Ni6Ge2Si [No. 189] was studied in PBE, where its formation energy equals -0.39 eV per atom.

U4CPO2 [No. 12] was studied in r²SCAN, where its density equals 12.77 g/cm³, its energy above competing phases equals 122 meV/atom, its cohesive energy equals 6.50 eV/atom and its states at Fermi level equals 0.85 per eV per atom.

intermetallic VFeNi2 [No. 47] was studied in r²SCAN, where its formation energy equals -0.13 eV per atom.

WMoTe4 [P-6m2] was studied in r2SCAN+rVV10, where its volume equals 25.8 Å³ per atom.

Within HSE06, CsNaS [P4/nmm] is found to have a theoretical least direct gap of 3.73 eV.

CsMgVO4 [F-43m] was studied in r²SCAN, where its theoretical band gap equals 4.15 eV.

the yttrium rhenium boride YRe3B4 [No. 176] was studied in PBE, where its formation energy equals -0.34 eV per atom.

Within r²SCAN, the sodium erbium chloride NaErCl4 [No. 13] (remark: 4f levels left out) is found to have a theoretical band gap of 5.47 eV.